Computed values

| compound | space group | functional | calculated minimum direct band gap [eV] |
|---|---|---|---|
| SnGe3S2Se6 | Pm | HSE06+D3(BJ) | 0.510 |